With HSE06 hybrid DFT, we obtain for the (10-10) facet of Sc₆ZnBi₂ in P-62m, #189 (20.2 Å film) a density of states within about 0.2 eV of the Fermi level of 0.871 states/eV per atom.
With MS-PBEl, we obtain for a (101)-oriented slab of Y₄ZnAl (about 10 Å thick, with Sc for the outermost Y) a density of states within about 0.2 eV of the Fermi level of 1.215 states/eV per atom.